Formula & Space group & Case & Theory & Remark & Result \\
\hline
Nb3Al2C & P4_132 & point defect In_Nb, 1 out of 12 & MS0 & - & calculated energy separation between the highest filled and lowest empty states 0.000 eV \\
Mo3S2SeTe3 & Cm & point defect Fe_Mo (next to 1 S, 2 Se and 3 Te), 1 out of 15 & rVV10 & - & calculated energy separation between the highest filled and lowest empty states 0.126 eV \\
InGa3P2As2 & Amm2 & neutral P vacancy (next to 4 Ga), 32-atom cell & HSE06 & - & calculated energy separation between the highest filled and lowest empty states 0.000 eV \\
ordered In0.75Ga0.25As0.625Sb0.375 & Cm & neutral point defect V_Sb (site 1 of 3), supercell size: 32 atoms & PBEsol & - & calculated energy separation between the highest filled and lowest empty states 0.000 eV \\
CaSb & P6_3/mmc & neutral point defect V_Sb, supercell size: 32 atoms & HSE06 & - & calculated energy separation between the highest filled and lowest empty states 0.000 eV \\
ordered In1.5Ga0.5NAs & Cm & - & optB88-vdW & - & calculated energy separation between the highest filled and lowest empty states 0.000 eV \\
TlSe-type In0.5Ga0.5Te & - & point defect Ta_In, 1 out of 8 & HSE06 & doubtful: the moment doesn't fit the electron count, so bands are partly filled on this k-mesh & calculated energy separation between the highest filled and lowest empty states 0.000 eV; total magnetization of the cell 2.75 μ_B; largest single-site spin moment (m_max) 1.574 μ_B \\
Cd3Hg3S2Te4 & Pm & neutral point defect V_Te (site 2 of 4), supercell size: 24 atoms & LDA & - & calculated energy separation between the highest filled and lowest empty states 0.060 eV \\
tantalum arsenide & I4_1md & point defect Bi_As, 1 out of 18 & optB88-vdW & - & calculated energy separation between the highest filled and lowest empty states 0.000 eV \\
Li2CoCrO4 & P2/m & point defect Ni_Co, 1 out of 8 & r2SCAN & - & calculated energy separation between the highest filled and lowest empty states 0.126 eV \\
TiSi2-type RuAl2 & - & point defect Cd_Ru, 1 out of 8 & PBEsol & - & calculated energy separation between the highest filled and lowest empty states 0.000 eV \\
plutonium trichloride & - & point defect S_Cl (2-fold site) in a sheet, 1 out of 24 & PBEsol & - & calculated energy separation between the highest filled and lowest empty states 0.000 eV \\
KGaSb4 & Pnma & - & WC & - & calculated energy separation between the highest filled and lowest empty states 0.197 eV \\
Cd3Hg4Te7 & Cm & - & OFR2 & - & calculated energy separation between the highest filled and lowest empty states 0.000 eV \\
CaMg2Ti2O7 & Imm2 & neutral point defect V_O (site 4 of 4), supercell size: 24 atoms & PBE0 & - & calculated energy separation between the highest filled and lowest empty states 0.000 eV; total magnetization of the cell 2 μ_B; largest single-site spin moment (m_max) 0.697 μ_B \\
CsScHgF6 & P312 & neutral point defect H_i, supercell size: 27 atoms & evGW@r²SCAN & - & calculated energy separation between the highest filled and lowest empty states 4.425 eV \\
chromium diarsenide & Pnn2 & point defect Se_As, 1 out of 24 & LDA & - & calculated energy separation between the highest filled and lowest empty states 0.000 eV \\
ordered CuGa0.5Al0.5Te2 & I-42m & point defect Mn_Cu, 1 out of 8 & PBEsol & doubtful: the moment doesn't fit the electron count, so bands are partly filled on this k-mesh & calculated energy separation between the highest filled and lowest empty states 0.000 eV \\
stannite Cu2HgSnSe4 & I-42m & Re-for-Sn substitution, on 1 of 4 sublattice sites & r²SCAN0 & doubtful: the moment doesn't fit the electron count, so bands are partly filled on this k-mesh & calculated energy separation between the highest filled and lowest empty states 0.000 eV; total magnetization of the cell 1.25 μ_B; largest single-site spin moment (m_max) 0.824 μ_B \\
LiSeAsS & Cm & point defect Si_As, with 12.5% silicon & TM & - & calculated energy separation between the highest filled and lowest empty states 0.000 eV \\
BeZnTe2 & P-4m2 & neutral point defect V_Be, supercell size: 32 atoms & HSE06 & - & calculated energy separation between the highest filled and lowest empty states 0.000 eV \\
Hf2TiVO8 & Pmmm & neutral V-on-Hf antisite (site 2 of 2), 36-atom cell & N12-SX & - & calculated energy separation between the highest filled and lowest empty states 2.025 eV; total magnetization of the cell 4 μ_B; largest single-site spin moment (m_max) 0.982 μ_B \\
PbRu2O6 & P-31m & - & r2SCAN & - & calculated energy separation between the highest filled and lowest empty states 0.000 eV \\
Mg3CrN4 & Pmn21 & Si substituting for N (site 1 of 3), 6.25% Si & HISS & - & calculated energy separation between the highest filled and lowest empty states 1.324 eV; total magnetization of the cell 1 μ_B; largest single-site spin moment (m_max) 1.056 μ_B \\
ordered Cd0.8Hg0.2S0.6Te0.4 & Cm & - & PBEsol+D3 & - & calculated energy separation between the highest filled and lowest empty states 0.000 eV \\
In3Ga3As2Sb4 & Pmm2 & point defect Zn_Ga (site 1 of 3), 1 out of 6 & HSE06 & - & calculated energy separation between the highest filled and lowest empty states 0.000 eV \\
Y5Sc3Sb8 & R-3m & - & MS-PBEl & - & calculated energy separation between the highest filled and lowest empty states 0.000 eV \\
WGa4 & Im-3m & neutral W vacancy, 40-atom cell & r2SCAN & - & calculated energy separation between the highest filled and lowest empty states 0.000 eV \\
L12 Pd3Sn & - & point defect Ni_Pd, with 4.17% nickel & r²SCANh & - & calculated energy separation between the highest filled and lowest empty states 0.000 eV \\
MoSSe & Pnnm & point defect Br_Se, 1 out of 8 & LC-ωPBE & - & calculated energy separation between the highest filled and lowest empty states 4.267 eV; total magnetization of the cell 1 μ_B; largest single-site spin moment (m_max) 0.759 μ_B \\
W3MoS3Te5 & P1 & neutral Te vacancy (site 3 of 5), 24-atom cell & r²SCAN+rVV10 & - & calculated energy separation between the highest filled and lowest empty states 0.000 eV \\
CsLiFeS2 & Cmme & point defect Br_S, 1 out of 12 & N12 & - & calculated energy separation between the highest filled and lowest empty states 0.000 eV \\